compound, symmetry, system, method, surface formation energy [J m-2]
AuAg3In, R3m, "(11-20) surface, 10.4 Å film", r²SCAN, 0.75